Simulation summary

r2SCAN on HSE06 geometries run on ferroelectric orthorhombic hafnium(IV) oxide, zirconium-for-hafnium substitution adjacent to the oxygen self-interstitial, charge +1, spin 1/2, about C1 symmetry, nucleus: O with 1 O at 1.31 Å, 1 Zr at 2.16 Å and 2 Hf at 2.19 to 2.84 Å, part of the defect, 1.31 Å from the atom with the most spin (remark: this charge is never the stable one; the electron may be partly the host's own; in a test radical the isotropic part was over 25% off the all-electron value) finished: isotropic part of the ¹⁷O hyperfine tensor = -41.2 MHz, anisotropic ¹⁷O hyperfine coupling constant b (A∥ = a + 2b) = -57.7 MHz